DFT results

## amorphous TiO2 surface with an OH density of 4.1 nm⁻², reaction O-H* + Hf(NMe2)4 → O-Hf(NMe2)3* + HNMe2 (Hf(NMe2)4 = tetrakis(dimethylamido)hafnium) at a full inhibitor layer of pyridine (bound by pyridine + H* → C5H6N*; 1.4 per nm²), less one molecule per cell,, surface cell area 1.46 nm²
HSE06-D3(BJ)//r2SCAN+rVV10 results
remark: not checked against measurements; one patch of a glass that a learned potential made
energy of the adsorbed products relative to the separated reactants: -3.52 eV
E(separated products) − E(separated reactants): -2.13 eV

## aqueous conversion of [Al(C4H4O6)(H2O)4]⁺ (octahedral, singlet, ligand bound by 1 alcohol O and 1 carboxyl O, protonated at alcohol O and carboxyl O) to [Al(C4H4O6)(H2O)5]⁺ (octahedral, singlet, ligand bound by 1 carboxyl O, protonated at alcohol O ×2), balanced by liquid water; ligand, in any protonation state: L-tartrate
PBE0-D3(BJ)/SMD//B3LYP-D4 with no outer waters results
remark: not checked against measurements
Gibbs energy change under standard-state conditions at 25 °C: 19.6 kJ mol⁻¹

## rutile TiO2 with 1 Ti replaced by Al and 1 interstitial hydrogen in a supercell of 8 formula units, lowest-energy configuration sampled, (001) thin film at +2% biaxial epitaxial strain, space group P1, axes referred to ideal rutile with a ≤ b
PBEsol on r2SCAN+rVV10 geometries results
remark: this method missed its lab check
optical relative permittivity parallel to a: 6.13
ε_∞ along b: 6.23
clamped-ion dielectric constant in the c direction: 7.43

## intermediate of the gas-phase ligand exchange Al(CH3CH(CH3)O)(CH3)2 + AlH3 → AlH(CH3CH(CH3)O)(CH3) + AlH2(CH3), singlet spin state, old bonds retained alongside the new
r2SCAN-D4//ωB97X-D3(BJ) results
remark: not checked against measurements
ΔH(298 K) relative to separated reactants: -117.9 kJ mol⁻¹

## Si(100)-(2×1), with one H on each dimer atom, band of the C-H stretch of CH2 bonded to C and N (the lower in wavenumber of 2 such; 2 modes per cell) at the reacting site after the step Si-H* + Hf(NEtMe)4 → Si-Hf(NEtMe)3* + HNEtMe, 1.2 nm² cell
PBEsol results
remark: not checked against measurements; the product may have lower forms
I_IR per cell (E ⊥ surface): 47 km/mol

## aqueous oxidation of the Si-Si bond of Si(SiH3)(NH2)(OH)-SiH3 (a cluster model of silicon with nitrogen) by HO2⁻, 1 M etchant, +3 explicit H2O, multi-step oxidation
PBE0-D3(BJ)/SMD//B3LYP-D4 results
remark: this method missed its lab check
relative Gibbs energy of the pre-reactive complex (25 °C, separated reactants as zero): -10.9 kJ mol⁻¹
ΔG of TS1 for Si-O bond formation at 25 °C with respect to the separate reactants: 24.8 kJ mol⁻¹
Gibbs energy of the addition intermediate at 25 °C measured from the isolated reactants: 6.1 kJ mol⁻¹
TS2 free energy relative to the sum of the isolated reactants (Si-O forms as Si-Si and O-O break with H transfer, T = 25 °C): 13.2 kJ mol⁻¹
ΔG_PC relative to isolated reactants (T = 25 °C): -527.8 kJ mol⁻¹

## amorphous InGaZnO4 of low density (5.24 g/cm³), O atom (bonded to 2 In and 1 Ga; 3.03 Å from the defect) at interstitial H (charge -1; as a hydroxyl; nearest metals Zn at 2.4 Å, Ga at 2.6 Å, In at 2.6 Å, In at 2.7 Å and Ga at 2.9 Å)
r2SCAN results
remark: such values missed their lab check; a learned potential made the glass; metals trap two of the electrons, and in HSE06 such forms are almost never as stable as charge +1
nuclear quadrupole coupling constant C_Q of ¹⁷O: 4.41 MHz
quadrupolar asymmetry parameter η_Q: 0.32

## antipolar orthorhombic (Pbca) ZrO2 doped with 6.25 cat.% Sc, charge-compensated by oxygen vacancies on 1.56% of the O sites, lattice-matched to the polar phase's (111) plane under +2% biaxial strain, own minimum-energy orientation, cation disorder from a single Zr30Sc2O63 SQS
r2SCAN results
remark: not checked against measurements
relative energy with respect to the ferroelectric Pca2_1 film: 3.0 meV per formula unit

## O ingress at the Si-terminated (111) face of CoSi2, O areal density 2.0 nm⁻², from the energetically preferred site in the top 2.58 Å to that 2.58–5.16 Å below the surface
r2SCAN+rVV10 + harmonic transition-state theory on rescaled rev-vdW-DF2 geometries and vibrations results
remark: not checked against measurements; the thin clean slab is slightly more stable with its upper planes slid
common logarithm of the first-order rate constant (s⁻¹) at 200 °C: 4.1
common logarithm of the first-order rate constant (s⁻¹) at 300 °C: 5.7
common logarithm of the first-order rate constant (s⁻¹) at 400 °C: 6.8

## α-quartz SiO2 (space group P3221), B on Si's site next to C on Si's site, charge 0, C1 symmetry, local vibrational mode: the 2nd highest of 6
RPBE at r2SCAN's lattice results
remark: its lab check passed, but had no case like this
harmonic frequency: 1323 cm⁻¹

## WSi2 (space group I4/mmm), (101) surface, outer planes as cut: Si/Si/W/Si at depths of 0.0/1.0/2.0/3.0 Å, axes: 3.2 × 3.2 × 7.9 Å
rev-vdW-DF2 results
remark: not checked against measurements
surface energy σ (at mid-range chemical potentials): 2.69 J/m2
surface energy σ (Si-poor limit): 2.95 J/m2
surface energy σ (Si-rich limit): 2.43 J/m2

## electron-induced dipolar dissociation of gaseous FeF3 into F⁻ and FeF2⁺
r2SCAN-D4//ωB97X-D3(BJ) results
remark: not checked against measurements
thermochemical reaction threshold ΔE(0 K): 11.03 eV

## bare Cu(111), bis(ethylcyclopentadienyl)ruthenium adsorbed on a full inhibitor layer of butylphosphonic acid (bound by BuPO3H2 → PC4H10O3* + ½ H2; 5.4 per nm²), less one molecule per cell,, 1.48 nm² cell
r2SCAN+rVV10 results
remark: the reference layer relaxed to a lower form
interatomic distance of the closest molecule–inhibitor hydrogen–hydrogen pair: 2.16 Å
elevation of the precursor's Ru above the highest non-hydrogen atom of the undisturbed layer: 2.7 Å
net Bader charge on the adsorbed molecule: 0.01 e

## amorphous HfO2 surface with 6.7 F atoms per nm², inhibitor layer of butanethiol (bound by BuSH + F* → C4H9S* + HF), surface cell area 1.19 nm²
HSE06-D3(BJ)//r2SCAN+rVV10 results
remark: r2SCAN+rVV10 missed its lab check on layers' densities and losses; one patch of a glass that a learned potential made; sensitive to the site; the full layer is unfavourable at 200 °C and 100 Pa; the slab has a lower form; this layer may not form
θ_sat, until sites run out or further molecules gain over 0.8 eV less than the first: 4.2 molecules per nm²

## the reaction RuCl2(CO)3(g) + 1/3 Al(CH3)3(g) → Ru(s) + 1/3 AlCl3(g) + CH3Cl(g) + 3 CO(g)
optB88-vdW//rev-vdW-DF2 results
remark: this method missed its lab check, putting depositions too far uphill
electronic energy of reaction: 1.41 eV
ΔG at 200 °C with each gas at 1 bar: -0.61 eV
ΔG at 300 °C with each gas at 1 bar: -1.00 eV
ΔG at 400 °C with each gas at 1 bar: -1.38 eV

## polar orthorhombic (Pca21) ZrO2 with Sb on 12.5% of the cation sites and compensating vacancies on 3.12% of the O sites, stress-free, one quasi-random Zr28Sb4O62 cell
r2SCAN+rVV10 results
average effective coordination number of Sb: 4.6
mean interatomic distance from Sb to its bonded neighbors: 2.139 Å
average effective coordination number of Zr: 6.4
mean interatomic distance from Zr to its bonded neighbors: 2.136 Å
average effective coordination number of O: 3.2
mean interatomic distance from O to its bonded neighbors: 2.136 Å